monoclinic HfO2 (space group P21/c), N on O's site next to interstitial Li, charge +1, spin 1/2, on the O site with 3 Hf at a mean 2.08 Å, about C1 symmetry / PBEsol on HSE06 geometries (remark: this charge is never the stable one) / spin population summed over all Hf atoms 0.01 electrons / spin population summed over all Li atoms 0.00 electrons / spin population summed over all N atoms 0.76 electrons / spin population summed over all O atoms 0.23 electrons